{"formula": "ordered ZrSb0.5As0.25P0.25", "sg": "P-3m1", "xc": "PBEsol with spin–orbit coupling", "phonon energy at 50% accumulation of the 77 K electrical resistivity [meV]": 17}